DFT results

We ran SevenNet-l3i5 (machine-learned potential) on BrCsO$_{6}$Pd in P312 and found that its C44 is 8.02 GPa, its ν$_{H}$ is 0.331, its speed of sound (longitudinal, polycrystalline) is 3.916 km s⁻¹, its aggregate shear-wave velocity V$_{S}$ is 1.966 km s⁻¹ and its Debye temperature from elastic wave velocities is 252.9 K.

We ran HSE06 on PtSnY in F$\bar{4}$3m and found that its C44 is 27.86 GPa, its ν$_{H}$ is 0.346, its speed of sound (longitudinal, polycrystalline) is 3.998 km s⁻¹, its aggregate shear-wave velocity V$_{S}$ is 1.938 km s⁻¹ and its Debye temperature from elastic wave velocities is 224.5 K.

We ran PBEsol on AgAlScZn in F$\bar{4}$3m and found that its C44 is 62.25 GPa, its ν$_{H}$ is 0.334, its speed of sound (longitudinal, polycrystalline) is 4.957 km s⁻¹, its aggregate shear-wave velocity V$_{S}$ is 2.477 km s⁻¹ and its Debye temperature from elastic wave velocities is 324.4 K.

When ClO$_{6}$SrTl in P312 is calculated with PBEsol, the C44 is 31.00 GPa, the ν$_{H}$ is 0.337, the speed of sound (longitudinal, polycrystalline) is 4.748 km s⁻¹, the aggregate shear-wave velocity V$_{S}$ is 2.357 km s⁻¹ and the Debye temperature from elastic wave velocities is 329.4 K.

We ran PET-MAD-S 1.6 (machine-learned potential) on Au$_{2}$Ga$_{2}$LaMg$_{2}$ in R$\bar{3}$m and found that its C44 is 38.05 GPa, its ν$_{H}$ is 0.288, its speed of sound (longitudinal, polycrystalline) is 4.070 km s⁻¹, its aggregate shear-wave velocity V$_{S}$ is 2.221 km s⁻¹ and its Debye temperature from elastic wave velocities is 266.5 K.

When Ti in Fd$\bar{3}$m is calculated with PBEsol, the C44 is 39.07 GPa, the largest local magnetic moment (spin contribution) is 0.926 μ_B, the ν$_{H}$ is 0.331, the speed of sound (longitudinal, polycrystalline) is 5.814 km s⁻¹, the aggregate shear-wave velocity V$_{S}$ is 2.923 km s⁻¹ and the Debye temperature from elastic wave velocities is 377.0 K. When Ti (P63/mmc) is measured, the longitudinal speed of sound is 6.33 km/s (polycrystal, 293 K). When Ti (hcp, P63/mmc) is measured, the Poisson's ratio is 0.34 and the transverse speed of sound is 3092 m/s (polycrystal). When Ti (α, A3, P63/mmc) is measured, the Debye temperature is 415 K.

We ran r2SCAN on ordered InAs$_{0.2}$Sb$_{0.8}$ in I$\bar{4}$ and found that its C44 is 30.05 GPa, its ν$_{H}$ is 0.282, its Vickers hardness H$_{V}$ from an empirical formula is 3.469 GPa, its speed of sound (longitudinal, polycrystalline) is 3.685 km s⁻¹, its aggregate shear-wave velocity V$_{S}$ is 2.029 km s⁻¹ and its Debye temperature from elastic wave velocities is 208.2 K.

When AsAuHf$_{4}$O$_{2}$ in P$\bar{6}$m2 is calculated with MACE-MPA-0 (machine-learned potential), the C44 is 63.33 GPa, the ν$_{H}$ is 0.380, the speed of sound (longitudinal, polycrystalline) is 3.760 km s⁻¹, the aggregate shear-wave velocity V$_{S}$ is 1.653 km s⁻¹ and the Debye temperature from elastic wave velocities is 221.2 K.

We ran MACE-MPA-0 (machine-learned potential) on LiNaO$_{4}$S in I$\bar{4}$ and found that its C44 is 14.50 GPa, its ν$_{H}$ is 0.337, its speed of sound (longitudinal, polycrystalline) is 5.117 km s⁻¹, its aggregate shear-wave velocity V$_{S}$ is 2.538 km s⁻¹ and its Debye temperature from elastic wave velocities is 350.5 K.

When CdHg5S2Te4 in P3m1 is calculated with Stillinger-Weber (force field), the C44 is 15.66 GPa, the ν$_{H}$ is 0.343, the speed of sound (longitudinal, polycrystalline) is 3.065 km s⁻¹, the aggregate shear-wave velocity V$_{S}$ is 1.500 km s⁻¹ and the Debye temperature from elastic wave velocities is 160.4 K.

We ran PBEsol on FeLuZn$_{4}$ in F$\bar{4}$3m and found that its C44 is 67.94 GPa, its largest local magnetic moment (spin contribution) is 1.604 μ_B, its ν$_{H}$ is 0.261, its speed of sound (longitudinal, polycrystalline) is 4.604 km s⁻¹, its aggregate shear-wave velocity V$_{S}$ is 2.620 km s⁻¹ and its Debye temperature from elastic wave velocities is 355.0 K.

When GaMg$_{2}$O$_{8}$Sc$_{3}$ in R$\bar{3}$m is calculated with SevenNet-0 (machine-learned potential), the C44 is 58.81 GPa, the ν$_{H}$ is 0.302, the speed of sound (longitudinal, polycrystalline) is 7.781 km s⁻¹, the aggregate shear-wave velocity V$_{S}$ is 4.140 km s⁻¹ and the Debye temperature from elastic wave velocities is 603.0 K.

We ran PET-OMat-S (machine-learned potential) on HgCd6S7 in R3m and found that its C44 is 15.49 GPa, its ν$_{H}$ is 0.349, its speed of sound (longitudinal, polycrystalline) is 3.924 km s⁻¹, its aggregate shear-wave velocity V$_{S}$ is 1.890 km s⁻¹ and its Debye temperature from elastic wave velocities is 212.8 K.

We ran EAM (force field) on Co$_{4}$Fe$_{5}$Ni in P4/mmm and found that its C44 is 123.7 GPa, its ν$_{H}$ is 0.339, its speed of sound (longitudinal, polycrystalline) is 5.558 km s⁻¹, its aggregate shear-wave velocity V$_{S}$ is 2.740 km s⁻¹ and its Debye temperature from elastic wave velocities is 406.9 K.

We ran PBEsol on MoNb$_{2}$Ru in P4/mmm (remark: doubtful: differences from other cells or methods may come from unequal k-meshes, smearings or other settings) and found that its C44 is 81.09 GPa.

When CdNi$_{5}$P in P4/mmm (in the unit cell of Ni$_{5}$InP) is calculated with SevenNet-l3i5 (machine-learned potential), the C44 is 49.11 GPa, the ν$_{H}$ is 0.361, the speed of sound (longitudinal, polycrystalline) is 5.308 km s⁻¹, the aggregate shear-wave velocity V$_{S}$ is 2.475 km s⁻¹ and the Debye temperature from elastic wave velocities is 357.9 K.

When BaGa$_{2}$GeZn in I$\bar{4}$m2 is calculated with PET-MAD-S 1.6 (machine-learned potential), the C44 is 38.89 GPa, the ν$_{H}$ is 0.273, the speed of sound (longitudinal, polycrystalline) is 3.791 km s⁻¹, the aggregate shear-wave velocity V$_{S}$ is 2.120 km s⁻¹ and the Debye temperature from elastic wave velocities is 250.7 K.

We ran SevenNet-l3i5 (machine-learned potential) on Ir$_{2}$MgSn$_{2}$ in P$\bar{3}$m1 and found that its C44 is 30.21 GPa, its ν$_{H}$ is 0.370, its speed of sound (longitudinal, polycrystalline) is 3.889 km s⁻¹, its aggregate shear-wave velocity V$_{S}$ is 1.766 km s⁻¹ and its Debye temperature from elastic wave velocities is 220.2 K.

We ran SevenNet-l3i5 (machine-learned potential) on Mn$_{3}$S$_{2}$Te in P6$_{3}$mc and found that its C44 is 12.60 GPa, its ν$_{H}$ is 0.370, its speed of sound (longitudinal, polycrystalline) is 3.909 km s⁻¹, its aggregate shear-wave velocity V$_{S}$ is 1.775 km s⁻¹ and its Debye temperature from elastic wave velocities is 204.3 K.

We ran PET-OMAD-S (machine-learned potential) on Ge$_{3}$Ti$_{4}$V in I4/mcm and found that its C44 is 42.80 GPa, its ν$_{H}$ is 0.290, its speed of sound (longitudinal, polycrystalline) is 6.032 km s⁻¹, its aggregate shear-wave velocity V$_{S}$ is 3.281 km s⁻¹ and its Debye temperature from elastic wave velocities is 442.2 K.

When LaMg$_{3}$Sc$_{2}$ in P4/mmm is calculated with SevenNet-l3i5 (machine-learned potential) (remark: doubtful: it relaxed to a cell whose proportions differ from the given one's by over 8%), the C44 is 31.10 GPa, the ν$_{H}$ is 0.351, the speed of sound (longitudinal, polycrystalline) is 4.478 km s⁻¹, the aggregate shear-wave velocity V$_{S}$ is 2.143 km s⁻¹ and the Debye temperature from elastic wave velocities is 242.1 K.

When Cl$_{6}$Ge$_{2}$LiNa in R3 is calculated with MACE-MPA-0 (machine-learned potential), the C44 is 1.54 GPa, the ν$_{H}$ is 0.328, the speed of sound (longitudinal, polycrystalline) is 2.197 km s⁻¹, the aggregate shear-wave velocity V$_{S}$ is 1.112 km s⁻¹ and the Debye temperature from elastic wave velocities is 121.2 K.

We ran MACE-MPA-0 (machine-learned potential) on OPrS$_{2}$Sc in P4/nmm and found that its C44 is 31.75 GPa, its ν$_{H}$ is 0.274, its speed of sound (longitudinal, polycrystalline) is 5.432 km s⁻¹, its aggregate shear-wave velocity V$_{S}$ is 3.031 km s⁻¹ and its Debye temperature from elastic wave velocities is 369.3 K.

We ran PET-OMAD-S (machine-learned potential) on RbBeAs in P63/mmc and found that its C44 is 23.06 GPa, its ν$_{H}$ is 0.187, its speed of sound (longitudinal, polycrystalline) is 4.614 km s⁻¹, its aggregate shear-wave velocity V$_{S}$ is 2.863 km s⁻¹ and its Debye temperature from elastic wave velocities is 326.9 K.